Simulation summary

- substitutional S on the Al site at the Σ3 (111)[11̄0] symmetric tilt grain boundary of CsCl-type RuAl, one impurity atom per 0.62 nm²: r²SCAN (remark: not checked against measurements) segregation energy at the most stable site, relative to a substitutional site in bulk RuAl (negative = favorable segregation) -0.52 eV